Calculated properties

| Formula | Space group | Case | Method | Remark | Result |
|---|---|---|---|---|---|
| ZrHf₂CN₂ | C2/m | chemically ordered, Immm | r2SCAN | - | DOS within ~0.4 eV of E_F 0.258 states/eV per atom |
| Ti₂WHfO₈ | Pmm2 | - | LDA+U | - | DOS within ~0.4 eV of E_F 0.133 states/eV per atom |
| Si₆Ge₅Sn | P3m1 | +1% strain applied along the [0001] axis | rev-vdW-DF2 | - | DOS within ~0.4 eV of E_F 0.075 states/eV per atom |
| Ga7SbAs8 | Pm | - | r2SCAN | - | DOS within ~0.4 eV of E_F 0.152 states/eV per atom |
| Al₈CuAg₃ | C222 | (001)-plane biaxial strain: -0.8% | PBE | doubtful | DOS within ~0.4 eV of E_F 0.316 states/eV per atom; E_strained − E_unstrained 0.818 meV per atom |
| Hf4ZrW3C8 | Cm | +1.2% biaxial strain in the (001) plane | PBEsol | - | DOS within ~0.4 eV of E_F 0.264 states/eV per atom; E_strained − E_unstrained 6.032 meV per atom; mean in-plane stress (negative in compression) 7.042 GPa |
| Nb₂HfPb₃O₉ | Cmmm | - | WC | - | DOS within ~0.4 eV of E_F 0.310 states/eV per atom |
| violarite (FeNi2S4) | Fd-3m | -1.5% biaxial strain in the (110) plane, other dimensions held | PBEsol | - | DOS within ~0.4 eV of E_F 0.512 states/eV per atom; E_strained − E_unstrained 7.022 meV per atom; mean in-plane stress (negative in compression) -5.244 GPa |
| RuCo2NiSi8 | R3m | -2% uniaxial strain along [0001] | PBE | - | DOS within ~0.4 eV of E_F 0.335 states/eV per atom; E_strained − E_unstrained 3.914 meV per atom; σ (uniaxial, tension positive) -4.315 GPa |
| Mn₃HgTe₄ | P-3m1 | spin-unpolarized | PBEsol | - | DOS within ~0.4 eV of E_F 1.126 states/eV per atom |
| Ag₂GeO₃ | Cmc2₁ | - | PBEsol | doubtful | DOS within ~0.4 eV of E_F 0.069 states/eV per atom |
| Ni₃CoSi₈ | Cmmm | - | LDA | - | DOS within ~0.4 eV of E_F 0.199 states/eV per atom |